Computed values

compound	space group	theory	remark	energy of mixing from Na3SbS2Se2 and K3SbS2Se2 in the Fmm2 structure [meV/atom]
Na2KSbS2Se2	Fmm2, no. 42	WC	doubtful: it includes the strain energy of another functional's geometry	-14.10